{"formula": "GaMe3 adsorbed on bare monoclinic HfO2(001)", "case": "coverage 0.95 per nm², intact", "xc": "r²SCAN+rVV10", "remark": "the surface is metastable, as it has a lower form", "shortest C_ads–Hf_surf bond distance [Å]": 2.50, "shortest H_ads–Hf_surf bond distance [Å]": 2.36, "shortest Ga_ads–O_surf bond distance [Å]": 1.96, "largest change in Ga–C bond distance upon adsorption [Å]": 0.160, "largest change in C–H bond distance upon adsorption [Å]": 0.014}